r2SCAN+rVV10 gives GdIn13Se21 [P3] a modulus of rigidity (G) of 15 GPa and an E-modulus of 39 GPa.